Calculated properties

Ni6PdAl (P4/mmm) | r²SCAN | DOS at the Fermi level: 0.94 per eV per atom
W5Rh6Pt (Immm) | r²SCAN | DOS at the Fermi level: 0.54 per eV per atom